Crystal & Symmetry & Case & Functional & Remark & Result \\
\hline
GaPd$_6$Zr & Amm2 & - & HSE06 hybrid DFT & - & DOS near E$_F$ (about ±0.4 eV) 0.218 states/eV per atom \\
Al$_5$As$_5$InSb & Cm & - & r2SCAN meta-GGA & - & mean atomic volume 25 Å³ per atom \\
RuPd4CoSi3 & Amm2 & - & N12 & - & DOS near E$_F$ (about ±0.2 eV) 0.688 states/eV per atom \\
InNb$_3$Ru$_4$ & R$\bar{3}$m & - & GGA-PBEsol & - & second-order elastic constant C$_{33}$ 353.4 GPa; second-order elastic constant C$_{44}$ 25.74 GPa; Voigt-Reuss-Hill Poisson ratio ν$_{VRH}$ 0.424; longitudinal wave velocity of the polycrystalline aggregate 5.169 km/s; transverse wave speed c$_T$ in a polycrystalline solid 1.882 km/s; Debye characteristic temperature from elastic data 254.7 K \\
CoMo$_2$Si$_2$ & C2/m & on the lattice of CoTi2Si2 & TM & - & DOS near E$_F$ (about ±0.2 eV) 0.868 states/eV per atom \\
GeHgSr$_2$ & Pm$\bar{3}$m & - & revTPSS & - & formation energy -0.6 eV atom⁻¹ \\
GaLuO$_3$ & Pm$\bar{3}$m & - & BEEF-vdW & - & frequency of the lowest Γ-point optical mode (negative values denote imaginary frequencies) -167.0 cm⁻¹ \\
chalcopyrite AgGaSe$_2$ & - & +3.38% shear strain between [001] and [110] & GGA-PBEsol & - & median of the optical transition energies 3.749 eV; strain-induced change in total energy 2.032 meV per atom; shear stress 0.796 GPa \\
AgNa$_2$PS$_4$ & I$\bar{4}$ & on the lattice of Na2AgAsS4 & HSE06 hybrid DFT & - & computed minimum direct band gap 3.130 eV \\
ZrPt5Co2 & I4/mmm & no spin & HSE12s & - & DOS near E$_F$ (about ±0.4 eV) 0.372 states/eV per atom \\
Ag$_2$V & Immm & - & GGA-PBEsol & not the ground state; doubtful & bulk modulus B$_0$ 153 GPa \\
Bi$_2$Hf$_3$Sb & Cmcm & - & HSE06 hybrid DFT & - & DOS near E$_F$ (about ±0.4 eV) 0.405 states/eV per atom \\
Fe$_2$Ni$_3$Pt$_2$ & Cmmm & -0.5% uniaxial strain along [100] & r2SCAN meta-GGA & - & magnetization M 1.2 μ_B/atom \\
chalcopyrite CdP$_2$Sn & I$\bar{4}$2d & +3.6% shear strain between [110] and [001] & HSE06 hybrid DFT & - & average distance from each atom to its closest neighbor 2.523 Å; minimum distance from P to its nearest neighbors 2.502 Å; longest P bond length in the first coordination shell 2.594 Å \\
Al$_6$CoNb$_4$Pt & P$\bar{3}$m1 & -2.4% biaxial strain in the (0001) plane & GGA-PBEsol & - & DOS near E$_F$ (about ±0.4 eV) 0.575 states/eV per atom; strain-induced change in total energy 18.53 meV per atom; average in-plane stress (σ$_{xx}$ + σ$_{yy}$)/2 (tensile > 0) -8.356 GPa \\
CuCoF4 & Immm & - & CHGNet 0.3.0 (machine-learned potential) & - & mean atomic volume 12 Å³ per atom \\
Hf$_2$Se$_3$ & C2/m & - & r2SCAN meta-GGA & - & DOS near E$_F$ (about ±0.2 eV) 0.429 states/eV per atom; Voigt–Reuss–Hill shear modulus 45.11 GPa; Hill-averaged Young's modulus 112.8 GPa; Voigt-Reuss-Hill Poisson ratio ν$_{VRH}$ 0.251; longitudinal wave velocity of the polycrystalline aggregate 3.936 km/s; transverse wave speed c$_T$ in a polycrystalline solid 2.270 km/s \\
C$_{18}$H$_{14}$O$_2$S$_2$ & P$\bar{1}$ & - & rVV10 & - & frequency of the lowest Γ-point optical mode (negative values denote imaginary frequencies) 52.88 cm⁻¹ \\
Fe$_2$Mn$_3$Ni$_2$ & Imm2 & - & HSE06 hybrid DFT & - & computed E$_g$ 0.0 eV \\
F$_6$GaY & Fm$\bar{3}$m & - & AK13 & - & electron band mass 0.72 m_0 \\
MoSeTe & P3m1 & - & PBEsol+DMFT & - & computed E$_g$ 0.0 eV \\
SrBPO5 & P3221 & on the lattice of BaBPO5 & LC-ωPBE & - & computed E$_g$ 12.6 eV \\
HgMg$_3$S$_4$ & R3m & - & AM05 & - & electron band mass 0.20 m_0 \\
L12 Rh$_3$Ti & - & +3.6% biaxial strain in the (110) plane, other dimensions held & MVS & - & average band velocity magnitude at E$_F$ 3.653 10⁵ m/s \\